Computed values

DFT-r2SCAN run on AlSn2NbO6 in R3 finished: V/N = 16.1 Å³ per atom
r²SCAN+rVV10 run on Ag6TlSe in Cmcm finished: net magnetic moment μ = 0.00 Bohr magnetons per atom
r²SCAN+rVV10 run on KIrSe2 in R-3m finished: ΔH_f = -0.76 eV per atom
phonons alone in r²SCAN, at 300 K run on cubic dizirconium carbide in Fd-3m, spin-orbit: if heavy finished: intrinsic (phonon-limited) resistivity ρ_e-ph at T = 300 K (r²SCAN plus SOC correction, if any) = 20.63 μΩ cm, electron MFP at 300 K (r²SCAN, incl. SOC correction if any) = 13.3 nm
DFT-HSE06 run on Cs6ZnTl6Ge6 in R-3 finished: calculated band gap = 1.04 eV
DFT-r2SCAN run on Zn2SiS2 in Pmn21, temperature: 300 finished: isotropic average of the lattice thermal conductivity tensor at 300 K without isotopic disorder (phonon Boltzmann equation, r2SCAN meta-GGA) = 16.68 W m-1 K-1, 4-phonon to total scattering rate ratio for heat-carrying modes (phonon BTE, r2SCAN, 300 K) = 14.3 %, cutoff MFP giving half of the total lattice thermal conductivity at 300 K by the BTE with the r2SCAN meta-GGA = 181.7 nm
TASK run on Ti2SnO5 in Cmcm finished: calculated direct–fundamental bandgap difference (TASK) = 0.31 eV
DFT-r2SCAN run on AlC2P in P-4m2 finished: ρ_calc = 3.25 g cm⁻³, energy relative to competing phases = 341 meV atom⁻¹, atomization energy per atom = 5.58 eV per atom
DFT-r2SCAN run on ordered Sc0.25Ga0.75N in P63mc, temperature: 300 finished: lattice contribution to the c-axis thermal conductivity at 300 K from Boltzmann transport theory at the r2SCAN level = 62.11 W m-1 K-1
r²SCAN+rVV10 run on TaOBr3 (tantalum oxide tribromide) in C2/m finished: shear modulus of elasticity = 17 GPa, Young's modulus = 41 GPa
DFT-r2SCAN run on Mn2CoB in Pnma finished: calculated band gap = 0.00 eV
r²SCAN+rVV10 run on pyrite-type CdSe2 in Pa-3 finished: lattice thermal conductivity along the most conductive direction at 300 K (BTE, r2SCAN) = 1.71 W m-1 K-1
DFT-r2SCAN run on HfTi5O6 in P-62m finished: V/N = 10.6 Å³ per atom
DFT-r2SCAN run on NaLiBeF4 in I-4 finished: incompressibility = 32 GPa
DFT-r2SCAN run on CsBaCrN3 in Cmce finished: V/N = 19.4 Å³ per atom
DFT-HSE06 run on KPrMgCdS4 in P3m1 (remark: 4f levels left out) finished: calculated band gap = 3.16 eV
r²SCAN+rVV10 run on Ti3Nb3W2O16 in C2 finished: V/N = 11.1 Å³ per atom
DFT-r2SCAN run on Cu21OTe16 in Pm finished: intermediate-to-maximum principal plasma frequency ratio = 0.92, solar absorptance of a flat surface = 53 %, daylight transmittance at a film thickness of 10 nm = 65 %, −ε_1/ε_2 at 633 nm = 0.00, spectral reflectance at 633 nm = 24 %, difference in reflectivity between polarization directions at a wavelength of 633 nm = 12 points
r²SCAN+rVV10 run on Ta9IrSb2 in I4/mmm finished: shear modulus of elasticity = 73 GPa, Young's modulus = 196 GPa
r²SCAN+U run on RbVTeO6 in Ima2 finished: calculated E_g (direct) = 2.43 eV
DFT-r2SCAN run on BaBi4Ti2Sn2O15(001) surface in Cmc21 finished: E_surf = 0.87 J/m^2
DFT-r2SCAN run on Ti2TaB4 in Imm2 finished: net magnetic moment μ = 0.00 Bohr magnetons per atom
r²SCAN+rVV10 run on Mg2InSbTe2 in P3m1, (01-14) surface finished: E_surf = 0.49 J/m^2
phonons alone in PBEsol, with the spins held in order, at 300 K run on MnCo3 in R-3m finished: mean free path of conduction electrons at 300 K limited by lattice vibrations alone = 9.6 nm, phonon-limited electrical resistivity at 300 K = 12.90 μΩ cm